DFT results

| Crystal | Symmetry | System | Functional | Remark | Result |
|---|---|---|---|---|---|
| AuNi3Sn3 | Cm | - | PET-OMat-S (machine-learned potential) | - | bulk modulus 104 GPa |
| YMnRh2 | P4/mmm | - | DFT (PBEsol) | - | bulk modulus 146 GPa |
| ZnN6 | C2 | - | r2SCAN+D4 | - | median energy of the optical transitions 6.211 eV |
| Co3Pd2 | P4/mmm | - | DFT (PBEsol) | - | bulk modulus 218 GPa |
| Pt2Se3 | R-3m | - | DFT (LDA) | - | density of states within about 0.2 eV of the Fermi level 0.268 states/eV per atom |
| Ba3PbSn2O9 | P-3m1 | - | DFT (r2SCAN) | - | calculated smallest direct gap 0.608 eV |
| Sn4PbMgSe6 | C2/m | - | MACE-MPA-0 (machine-learned potential) | without LO-TO splitting | highest zone-center phonon frequency 167 cm-1 |
| Ca2Cu3AlSn4 | P-4m2 | using the Ca2Cu3AlGe4 cell parameters | optB88-vdW | - | calculated band gap 0.00 eV |
| PdRuSi2 | P4mm | - | DFT (LDA) | without LO-TO splitting | highest zone-center phonon frequency 378 cm-1 |
| Cs2PbF2I4 | I4/mmm | - | DFT (PBEsol) | - | volume 39.6 Å³/atom |
| Co2NiPd | P4/nmm | - | HISS | - | calculated band gap 0.00 eV |
| Zr3RuZn2 | I4/mmm | I4/mmm-type order, 67% pairs of dissimilar atoms | hybrid DFT (HSE06) | - | density of states within about 0.4 eV of the Fermi level 0.387 states/eV per atom |
| C15H15N3O2 | P-1 | at a pressure of 3 GPa | PBEsol+D3(BJ) | - | hole mass (harmonic mean over directions) 2.232 m_e |
| CsRbMgPb | Ama2 | - | hybrid DFT (HSE06) | - | calculated band gap 0.23 eV |
| K2VBr6 | Fm-3m | in the ferromagnetic phase | DFT (r2SCAN) | doubtful: it includes the strain energy of another functional's geometry | formation energy -1.54 eV/atom |
| RuAl3 | P63/mmc | - | OFR2 | - | density of states within about 0.2 eV of the Fermi level 0.260 states/eV per atom |